Computed values

LiICl₂ (space group P6₃/mmc, hexagonal) by SOGGA11 → hole mass (harmonic mean over directions) 2.260 m_e